First-principles data

AgKSe [Cmcm] by PET-OMat-S (machine-learned potential) (remark: without LO-TO splitting) => highest phonon wavenumber at q = 0 (without LO–TO splitting) 235 cm⁻¹
InAgC4P2N2 [Cmm2] by GGA-PBEsol (remark: without LO-TO splitting) => highest phonon wavenumber at q = 0 (without LO–TO splitting) 2227 cm⁻¹